Simulation summary

Task: estimate the PET-OMat-S (machine-learned potential) result for the (110) face of NbNi2Al3 (P4/mmm) (4.0 Å film).
Answer: surface energy 1.64 J/m²

Task: estimate the r²SCAN+SOC result for the (001) face of Nb5Ru6Pd (Immm) (19.1 Å film) (remark: doubtful: it includes the strain energy of another functional's geometry).
Answer: surface energy 2.60 J/m²

Task: estimate the HISS result for the (101) face of Nb2MoGa2 (P4/mbm) (7.8 Å film) (remark: doubtful: it includes the strain energy of another functional's geometry).
Answer: surface energy 2.67 J/m²

Task: estimate the HSE06 hybrid DFT result for the (110) surface of TiTaIr2 (P4/mmm) (10.2 Å film) (remark: doubtful: it includes the strain energy of another functional's geometry).
Answer: surface energy 2.85 J/m²

Task: estimate the SevenNet-0 (machine-learned potential) result for the (11-20) face of BaSrPt (P3m1) (8.8 Å film).
Answer: surface energy 0.34 J/m²

Q: What does Stillinger-Weber (force field) give for the (010) face of ordered Hg0.4Zn0.6S (Imm2) (9.9 Å film)?
A: The surface energy is 0.71 J/m².

Q: What does DFT (PBEsol) give for the (110) face of La2AgP2O (C2/m) (8.0 Å film)?
A: The surface energy is 1.13 J/m².

Q: What does optB88-vdW give for the (11-20) face of YHfN2 (R-3m) (6.5 Å film) (remark: doubtful: it includes the strain energy of another functional's geometry)?
A: The surface energy is 2.67 J/m².